Calculated properties

According to DFT-PBEsol, K2RbCs3Sb2 (space group #156) has a ΔE_f of -0.41 eV atom⁻¹.
At the mBEEF level, Ti6C5N (space group #12) (remark: doubtful: it includes the strain energy of another functional's geometry) shows a ΔE_f of -1.13 eV atom⁻¹.
At the DFT-HSE06 level, La10Ag8LiZn (space group I4/mmm) (remark: doubtful: it includes the strain energy of another functional's geometry) shows a ΔE_f of -0.25 eV atom⁻¹.
According to PBEsol+D3(BJ), tin dioxide (SnO2) (space group #164) (remark: doubtful: it includes the strain energy of another functional's geometry) has a ΔE_f of -1.65 eV atom⁻¹. In the lab, SnO2 (P42/mnm) shows a formation enthalpy of -590 kJ/mol.